{"compound": "YPd₃N₂I₂", "space_group": "Cc", "method": "DFT-r2SCAN", "energy of formation [eV per atom]": -0.27}
{"compound": "NaBe₃MnF₉", "space_group": "P6̄c2", "method": "DFT-r2SCAN", "largest spin moment on one atom [μB]": 4.650}